Computed values

| compound | symmetry | case | method | remark | formation energy E_f [eV] |
|---|---|---|---|---|---|
| CaIn2LaRh4 | #187 | neutral antisite La on the In sublattice (La_In), vs. pure elements, 32 atoms/cell | MS-B86bl | doubtful: it includes the strain energy of another functional's geometry | -0.55 |
| Y4RuIr2 | R-3m | neutral Ir interstitial, 28-atom cell, from the pure elements | PBEsol | - | -0.91 |
| Sb3Sc4Te | #65 | neutral B interstitial (B_i), vs. pure elements, 32 atoms/cell | WC | doubtful: it includes the strain energy of another functional's geometry | 2.24 |
| As6Rh7Yb4 | #229 | neutral vacant As site (Va_As), vs. pure elements, 34 atoms/cell | PBEsol | doubtful | 2.55 |
| BaLa2Zn3 | #123 | neutral vacant Zn site (Va_Zn) (13-fold site), vs. pure elements, 24 atoms/cell | r2SCAN | - | 0.81 |
| Co3Sn7 | #229 | neutral vacant Sn site (Va_Sn) (4-fold site), in the cobalt-rich limit, using a cell of 40 atoms | LDA | doubtful: it includes the strain energy of another functional's geometry | 1.21 |
| HInO2 | #198 | neutral vacant In site (Va_In), vs. pure elements, 64 atoms/cell | PBEsol | doubtful: the cell isn't fully relaxed | 8.37 |
| Sc5Pd4Si6 | C2/m | neutral Si vacancy (next to 2 Pd, 6 Sc and 1 Si), 30-atom cell, from the pure elements | HSE06 | doubtful: it includes the strain energy of another functional's geometry | 3.23 |
| ordered Sn0.125Ge0.125Si0.75 | #25 | neutral vacant Sn site (Va_Sn), vs. pure elements, 32 atoms/cell | r2SCAN | - | 2.62 |
| YbZn11 | #141 | neutral antisite Yb on the Zn sublattice (Yb_Zn) (site 1 of 3), in the ytterbium-rich limit, using a cell of 24 atoms | r2SCAN+SOC | doubtful: it includes the strain energy of another functional's geometry | -0.10 |
| Ir3Si7 | #229 | neutral vacant Si site (Va_Si) (next to 4 Ir), in the iridium-rich limit, using a cell of 40 atoms | r2SCAN+D3(BJ) | - | 0.38 |
| PbSr3Te4 | #123 | neutral Sr self-interstitial (Sr_i), vs. pure elements, 32 atoms/cell | r2SCAN | - | -0.67 |
| CdZn3O4 | Pm | neutral Zn vacancy (site 1 of 6), 32-atom cell, from the pure elements | PBEsol | - | 5.66 |
| Ag2HgBr4 | I-42m | neutral Ag vacancy, 35-atom cell, from the pure elements | PET-OMat-S (machine-learned potential) | - | 0.65 |
| Ca2MgPd3Sb4 | #115 | neutral vacant Sb site (Va_Sb) (site 1 of 3), vs. pure elements, 30 atoms/cell | GAM | doubtful: it includes the strain energy of another functional's geometry | 0.30 |
| CsGaSe2 | #15 | neutral vacant Ga site (Va_Ga), vs. pure elements, 32 atoms/cell | r2SCAN | - | 3.90 |